Calculated properties

non-crystalline Ga-Zn oxide of metal composition Ga:Zn = 1:5, Zn atom (neighbours O at 1.97, 1.98 and 2.00 Å; H at 1.68 Å; nearest metal Ga at 3.12 Å; 1.68 Å from the defect) at an O vacancy holding one H (charge +1; as H on metal; the missing O was bonded to 1 Ga and 3 Zn; nearest metals Zn at 1.7 Å, Zn at 2.1 Å, Zn at 2.2 Å, Ga at 3.0 Å and Zn at 3.4 Å)
functional: r2SCAN ΔSCF
remark: not checked against measurements; a learned potential made the glass; without the cell's charged background, about 0.2 eV higher per unit of positive charge
Zn 2p core-level binding energy shift relative to the Zn average in the defect-free film: 0.24 eV